DFT results

## ZnS (zinc monosulfide) (space group F-43m), tensile loading in the [111] direction, uniaxial stress state
r2SCAN results
volume change (at 1% tensile strain): 0.5 %
volume change (at 2.5% tensile strain): 1.3 %
volume change (at 5% tensile strain): 2.7 %
volume change (at 7.5% tensile strain): 4.3 %
volume change (at 10% tensile strain): 6.0 %
volume change (at 12.5% tensile strain): 8.1 %

## TiAl (titanium monoaluminide) (space group P4/mmm), L1_0 phase strained along the normal of (110) with the in-plane dimensions held fixed
r2SCAN results
volume change (at 1.2% tensile strain): 1.2 %
volume change (at 3% tensile strain): 3.0 %
volume change (at 6% tensile strain): 6.0 %
volume change (at 9% tensile strain): 9.0 %

## Nb (space group Im-3m), in shear on (112) along [11-1], other stresses relaxed
r2SCAN results
remark: the structure may change to another form before the highest stress
volume change (at 28% shear strain): 1.9 %

## CaO (burnt lime) (space group Fm-3m), sheared along [11-2] on (111), cell otherwise free to relax
r2SCAN results
volume change (at 1.4% shear strain): 0.0 %
volume change (at 3.5% shear strain): 0.1 %
volume change (at 7% shear strain): 0.5 %
volume change (at 10.5% shear strain): 1.1 %
volume change (at 14% shear strain): 2.0 %
volume change (at 17.5% shear strain): 3.1 %

## NbN (niobium(III) nitride) (space group Fm-3m), tensile axis [111], superimposed isotropic tension held at 2 GPa, remaining stresses relaxed, with the hydrostatically expanded crystal as the stress and strain reference
r2SCAN results
remark: in r2SCAN the structure is unstable, or nearly so, even before it's strained
volume change (at 60% tensile strain): 32.1 %

## InP (space group F-43m), ordered alloy with Be on 1 of 8 In sites, neutral In7BeP8 cell of symmetry F-43m, in tension along [111], other stresses relaxed
r2SCAN results
volume change (at 12.5% tensile strain): 7.3 %
volume change (at 15% tensile strain): 9.2 %
volume change (at 17.5% tensile strain): 11.3 %
volume change (at 18.9% tensile strain): 12.6 %
volume change (at 19.5% tensile strain): 13.3 %
volume change (at 20% tensile strain): 13.8 %

## Mo (molybdenum) (space group Im-3m), ordered alloy with Ta substituting for 1 of 16 Mo atoms, Mo15Ta (Pm-3m), neutral cell, [100] uniaxial tension with lateral and shear stresses relaxed
r2SCAN results
volume change (at 13.4% tensile strain): 5.5 %
volume change (at 15% tensile strain): 5.8 %
volume change (at 17.5% tensile strain): 5.9 %

## CdSe (cadmium(II) selenide) (space group F-43m), sheared along [11-2] on (111), cell otherwise free to relax
r2SCAN results
volume change (at 21% shear strain): -1.9 %
volume change (at 24.5% shear strain): -2.7 %
volume change (at 28% shear strain): -3.5 %
volume change (at 31.5% shear strain): -4.4 %
volume change (at 35% shear strain): -5.4 %
volume change (at 38.5% shear strain): -6.4 %

## Al3Sc (space group Pm-3m), L12 structure, in shear on (111) along [-1-12], other stresses relaxed
r2SCAN results
remark: past the first instability in r2SCAN
volume change (at 21% shear strain): 3.6 %
volume change (at 24.5% shear strain): 4.7 %
volume change (at 28% shear strain): 5.8 %
volume change (at 31.5% shear strain): 6.9 %
volume change (at 35% shear strain): 8.2 %